DFT results

β-Si3N4(0001) with 6.0 NH2 and 6.0 NH per nm², surface N atom (bonded to H and Si, and to Hf of the adsorbate; accepting an H bond from N; 0.1 Å above the adsorbate-free surface's top heavy atom) beside the adsorbed product of the step N-H* + Hf(NEt2)4 → N-Hf(NEt2)3* + HNEt2, coverage 0.67 per nm²; r2SCAN ΔSCF on r2SCAN+rVV10 geometries (remark: its lab check passed, but had no case like this; the product may have lower forms); N 1s XPS binding energy referred to the vacuum level of the surface before adsorption and calibrated to a single measured peak 400.37 eV; N 1s core-level shift with respect to the substrate line -0.05 eV; initial-state contribution to the N 1s core-level shift relative to the substrate peak -0.05 eV; final-state (screening) contribution to the N 1s binding energy shift from the substrate line 0.00 eV
amorphous SiO2 surface with OH at an areal density of 4.1 nm⁻², N atom (in C7H11HfN; bonded to 2 C and Hf; accepting an H bond from O) of the adsorbed product of the step O-H* + O-Hf(C5H5)(NMe2)2* → (O)2Hf(C5H5)(NMe2)* + HNMe2 (earlier: HfCp(NMe2)3 binds at O-H and loses NMe2 as HNMe2), surface coverage 0.69 nm⁻²; HSE06 ΔSCF on r2SCAN+rVV10 geometries (remark: its lab check passed, but had no case like this; one small patch, and a learned potential made the glass; the surface is metastable, as it has a lower form; the product may have lower forms); N 1s XPS binding energy referred to the vacuum level of the surface before adsorption and calibrated to a single measured peak 403.94 eV